Computed values

Task: estimate the r2SCAN+rVV10 result for CdNpBr6 in C2/m.
Answer: modulus of the Np atomic spin moment with SO coupling 2.81 Bohr magnetons

Q: What does r²SCAN give for RbCuZrS3 in Cmcm?
A: The average net Bader charge per Rb atom is 0.83 e, the average net Bader charge per Cu atom is 0.46 e, the average net Bader charge per Zr atom is 2.17 e and the average net Bader charge per S atom is -1.15 e.